Computed values

| Compound | Space group | System | Theory | Remark | Result |
|---|---|---|---|---|---|
| (10-13)-oriented Ca₃Mg₆SnGeSi₃ surface | P6₃ | - | r2SCAN | may be polar | γ_surf 1.0 J m-2 |
| BaNi₂Ge | P6₃/mmc | - | r2SCAN | - | formation energy per atom -0.4 eV/atom |
| (0001)-oriented Ni₃Te₄ surface | R-3m | NM calculation | r²SCAN+rVV10 | - | γ_surf 0.3 J m-2 |
| Mg4P6N12Te | I-43m | (110) surface | r2SCAN | - | γ_surf 1.9 J m-2 |
| La5BiTe4 | I4/mmm | - | r²SCAN+rVV10 | - | formation energy per atom -1.7 eV/atom |
| In₂NbS₂ | P6₃/mmc | - | r2SCAN | - | spectral width of the transparent region above the lowest plasmon frequency 0.00 eV; photon-energy span of the hyperbolic band 0.54 eV; CIELAB chroma C*ab 10; lightness index L* 78; CIE a* 7; b* color value (+ yellow, − blue) 7 |
| Ag₂Mg₅Cd₃I₁₂Br₆ | P321 | temperature: 300 | PET-OMAD, anharmonic (SCPH), on a structure that the potential relaxed and DFT didn't | - | lowest static phonon frequency in the supercell at 300 K (SCPH, machine-learned potential) 12 cm⁻¹; static ω of the softest cell-doubling phonon (T = 300 K, SCPH, ML potential) 12 cm⁻¹; static-limit frequency of the softest q = 0 optical phonon (if polar) at 300 K from SCPH with a machine-learned force field 22 cm⁻¹; σ^A (300 K, SCPH, MLIP, incl. zero-point motion) 0.41; F_vib(300 K, SCPH, MLIP) -68.7 meV/atom; SCPH stabilisation temperature with a machine-learned force field 0.0 K |
| SiPOF₅ | Cm | - | BSE on r²SCAN | - | phosphorus K-edge XANES linear dichroic signal 1.82 Mb; energy of the first P K-edge peak below the conduction band minimum (BSE) 6.5 eV |